monolayer MoS2 with an adsorbed Zn_5 cluster, most favorable stacked or standing-up configuration
functional: r2SCAN+rVV10
closest Zn···Zn contact within the cluster: 2.56 Å
d_min(S_surf): 2.83 Å
cluster net charge from Bader analysis: 0.49 e
cluster-projected net spin moment, Hirshfeld scheme: 0.0 Bohr magnetons
cluster/support interaction energy with the isolated cluster kept at its adsorbed geometry (positive for attraction): 0.94 eV

Zn_3/β-Si3N4(10-10) with surface NH2 and NH densities of 4.5 and 4.5 nm⁻², respectively, most favorable stacked or standing-up configuration
functional: r2SCAN+rVV10
remark: may include a change of the surface itself
closest Zn···Zn contact within the cluster: 2.61 Å
d_min(N_surf): 2.17 Å
cluster net charge from Bader analysis: -0.02 e
cluster-projected net spin moment, Hirshfeld scheme: 0.0 Bohr magnetons
cluster/support interaction energy with the isolated cluster kept at its adsorbed geometry (positive for attraction): 0.77 eV

Zn_3 on clean ZrN(100), lowest-energy flat-lying configuration
functional: r2SCAN+rVV10
closest Zn···Zn contact within the cluster: 2.45 Å
d_min(N_surf): 2.17 Å
cluster net charge from Bader analysis: -0.83 e
cluster-projected net spin moment, Hirshfeld scheme: 0.0 Bohr magnetons
cluster/support interaction energy with the isolated cluster kept at its adsorbed geometry (positive for attraction): 3.21 eV

a 5-atom Zn cluster on graphene, lowest flat-lying form
functional: r2SCAN+rVV10
closest Zn···Zn contact within the cluster: 2.59 Å
d_min(C_surf): 3.32 Å
cluster net charge from Bader analysis: 0.09 e
cluster-projected net spin moment, Hirshfeld scheme: 0.0 Bohr magnetons
cluster/support interaction energy with the isolated cluster kept at its adsorbed geometry (positive for attraction): 0.81 eV